Calculated properties

Task: estimate the r²SCAN result for HgSc₄As₄Se (space group R3m, rhombohedral) (+3% uniaxial strain along [11-20], other dimensions held).
Answer: energy relative to the unstrained cell 5.754 meV/atom and uniaxial stress, positive in tension 2.124 GPa

Q: What does SevenNet-0 (machine-learned potential) give for Ba3MgO (space group Pm-3m) (+2% biaxial strain in the (001) plane)?
A: The energy relative to the unstrained cell is 3.566 meV/atom and the mean in-plane stress, positive in tension is 0.772 GPa.